* gaseous MePO3H2, name: methylphosphonic acid: ωB97X-D3(BJ) zero-point energy 1.963 eV
* gaseous ZnEt(NCO)⁺, doublet, cation of: ethyl(isocyanato)zinc: ωB97X-D3(BJ) zero-point energy 2.045 eV